{"formula": "FeCo5", "sg": "P-62m", "xc": "PBEsol", "magnetization M [μB/atom]": 1.7}
{"formula": "HfMo2Si2C5", "sg": "P3m1", "xc": "MACE-MPA-0 (machine-learned potential)", "lowest zone-centre optic mode frequency (negative when imaginary) [1/cm]": -51.60}
{"formula": "Mg3VO4", "sg": "P2/c", "xc": "PBEsol", "volume [Å³ per atom]": 9}
{"formula": "Hf2SnS2Se4", "sg": "P3m1", "case": "(0001)-plane biaxial strain: +1.5%", "xc": "HSE06+D3(BJ)", "computed electronic band gap [eV]": 1.1}